Compound	Space group	System	Method	Remark	Result
the reaction CH3C(CH2)C(CH2)CH2* → CH3C(CH)C(CH2)CH2* + H* on Ru(10-15)	-	-	optB88-vdW//rev-vdW-DF2	not checked against measurements	reaction energy E_rxn, non-interacting separate adsorbates -0.08 eV
AlB2-type CaGa2	P6/mmm	r2SCAN-relaxed structure	PBEsol + Boltzmann transport with a constant relaxation time	the same calculation in r2SCAN missed its lab check on Hall coefficients for a constant mean free path; the lattice has imaginary phonons at 295 K in one or more functionals; a component's sign depends on the scattering that is assumed	ordinary Hall coefficient for B ∥ a and ω_cτ ≪ 1 at 295 K (R_H < 0 for electrons) -1.33 ×10⁻¹⁰ m³/C; weak-field ordinary Hall constant at 295 K for a c-axis field (positive if hole-like) 13.8 ×10⁻¹⁰ m³/C; ordinary Hall coefficient R_0 in the weak-field limit at 295 K, averaged over directions (negative for electron-like carriers) 3.72 ×10⁻¹⁰ m³/C
an isolated pair of neutral Cl and Tc atoms	-	lowest electronic state found, classical scattering by the repulsive part of the potential, by centre-of-mass energy	scalar-relativistic PBE0	not checked against measurements	σ_MT(E = 100 eV) 3.81 Å²; σ_MT(E = 300 eV) 2.37 Å²; σ_MT(E = 1000 eV) 1.23 Å²; σ_MT(E = 3000 eV) 0.594 Å²
Cu_2 on α-Al2O3(0001) with 15.3 μ-OH per nm² (hydroxylated surface)	-	most stable cluster geometry obtained, surface reaction not included	HSE06+D3(BJ)//r2SCAN+rVV10	the same calculation in r2SCAN+rVV10 missed its lab check	energy per atom to break the cluster up completely into isolated adatoms on the surface 0.86 eV; E_detach (one atom to an isolated adatom) 1.73 eV; per-atom atomization energy of the supported cluster, to free atoms and the bare surface 1.67 eV
amorphous gallium zinc oxide with an atomic Ga:Zn ratio of 1:1	-	O atom (bonded to 2 Ga and 2 Zn; to 2 Ga and 1 Zn without the defect; 2.69 Å from the defect) at an O vacancy (charge +2; the missing O was bonded to 1 Ga and 3 Zn; nearest metals Zn at 2.0 Å, Zn at 2.3 Å, Zn at 2.5 Å, Ga at 3.2 Å and Ga at 3.2 Å)	r²SCAN	not checked against measurements; a learned potential made the glass; includes a lasting rearrangement of the glass; without the cell's charged background, about 0.2 eV higher per unit of positive charge; with the core hole its sign may differ	O 1s BE shift (initial state only) vs. mean O BE of the defect-free film 0.77 eV; initial-state oxygen 1s core-electron binding energy minus that of the same atom without the defect 0.87 eV
the aqueous oxidation of the Si-Si bond of SiH-Si across the dimer of a nine-atom cage cut from Si(100) and capped with H (a cluster model of silicon) by peracetic acid	-	3 further explicit waters, etchant at 1 mol/L, one-step oxidation	ωB97M-V/SMD//B3LYP-D4	this method missed its lab check	Δ‡G at 25 °C (greatest increase from the reactants or any preceding local minimum) 111.1 kJ mol⁻¹; log10 of the pseudo-first-order Eyring rate constant per bond in s⁻¹ at 25 °C and 1 mol/L etchant -6.7; log10 k_Eyring (second order, per bond, k in L mol⁻¹ s⁻¹, dilute limit, 25 °C) -6.7
wurtzite GaN	P63mc	B on Ga's site next to interstitial N, charge +1, spin 1, about Cs symmetry, nucleus: B with 4 N at 1.60 to 1.65 Å, part of the defect, 1.61 Å from the atom with the most spin	DD-PBE0 on HSE06 geometries	-	¹¹B Fermi contact term A_iso 16.7 MHz; dipolar hyperfine coupling T of ¹¹B (A∥ = a_iso + 2T) 5.04 MHz; nuclear quadrupole coupling constant of ¹¹B 1.02 MHz; local spin population from Voronoi analysis 0.057 electrons
amorphous InGaZnO4	-	O atom (neighbours Ga at 1.82 Å (which has 4 O), Zn at 1.93 Å (4 O), In at 2.11 Å (5 O)), sample 4, generated by quenching, no defect introduced, smeared by 1 eV, energy axis anchored to the peak position measured for ZnO	r2SCAN with a full core hole	such values missed their lab check; a learned potential made the glass	X-ray absorption onset E_onset at the O K edge (0.25 Mb criterion) 532.14 eV; O K-edge XAS centroid (528–548 eV) 538.62 eV; photon energy of the 1st of 3 absorption maxima at the oxygen K edge 535.5 eV; photon energy of O K-edge absorption peak 2 of 3 542.3 eV; energy position of peak 3 of 3 in the O K-edge absorption spectrum 545.0 eV
gas-phase ion-pair formation e⁻ + FeCp(SiH3)(CO) → FeCp(CO)⁺ + SiH3⁻ + e⁻	-	-	B2GP-PLYP-D3(BJ)//ωB97X-D3(BJ)	not checked against measurements; spin-contaminated; a ground state's spin is unsure	thermochemical threshold at 0 K 8.21 eV
Si-I	-	defect pair of an arsenic substitutional and a native silicon interstitial, ground-state structure at each charge state q	HSE06	the pair may not be bound; a charge isn't stable at this strain	ε(+3/+1) − E_VBM at +2% (001) biaxial strain, lowest-energy orientation -0.072 eV
gas-phase ligand-exchange reaction IrH(CO)4 + SiH2Cl2 → IrCl(CO)4 + SiH3Cl	-	-	PW6B95-D3(BJ)//ωB97X-D3(BJ)	not checked against measurements; part of the path wasn't followed, so the barrier may be higher	enthalpy of the singlet transition state relative to the separated reactants at 298 K 157.5 kJ mol⁻¹
baddeleyite-type HfO2	-	zirconium atom occupying a hafnium lattice site, total magnetic moment 0 μB for q = 0 and 1 μB for q = -1	DD-r2SCAN	such values missed their lab check	vertical electron photoionization energy of the defect in charge state -1 1.45 eV
a-InGaZnO (In:Ga:Zn = 2:1:1)	-	O atom (bonded to 3 In; 3.02 Å from the defect) at an O vacancy (charge 0; the missing O was bonded to 1 In, 1 Ga and 1 Zn; nearest metals Ga at 1.4 Å, In at 1.8 Å, Zn at 2.0 Å, In at 3.6 Å and In at 3.8 Å)	HSE06 on r2SCAN geometries	such values missed their lab check; a learned potential made the glass	C_Q(¹⁷O) 5.29 MHz
W(110) with 3.5 F per nm² on its terrace	-	etch step *WF2 + *F → WF3(g) (the W is an adatom, and takes F from the terrace), 1.13 nm² cell	transition-state theory on rev-vdW-DF2//r2SCAN+rVV10	not checked against measurements; a higher saddle may lie on the way; a lower path may exist; the products lie above the transition state	log10[k(25 °C)/s⁻¹] for crossing the barrier -3.2; log10[k(250 °C)/s⁻¹] for crossing the barrier 3.8; log10[k(600 °C)/s⁻¹] for crossing the barrier 7.5
H3PO4-mediated Hf–O bond scission in the HfO2 model cluster Hf(OH)2F-OHf(OH)3 in water	-	with 3 extra explicit water molecules and 1 M etchant, route where the new group first attaches to the metal	B3LYP-D4/C-PCM	this method missed its lab check; the metal has fewer neighbors than in many solids, so may react far more easily than its film; the metal may hold too few waters; ωB97M-V's barriers on metals are below measured ones; forms with a further bridge, which can be much lower, were left out	Gibbs free energy increase at 25 °C between the two points that define the ωB97M-V barrier 54.2 kJ mol⁻¹
substrate-free Hf0.5Zr0.5O2 film with a thickness of 6 cation layers, cut parallel to the (010) plane of the polar Pca21 crystal	-	each surface takes up 2 O as peroxide per 27 Å² cell, polar direction c, Hf and Zr ordered in alternate layers	r2SCAN+rVV10	not checked against measurements	relative polar displacement (film center/bulk, along P_bulk) 99 %; mid-film cation–anion polar displacement (in-plane magnitude) 0.286 angstrom; magnitude of the out-of-plane cation–anion polar displacement at the film center 0.000 angstrom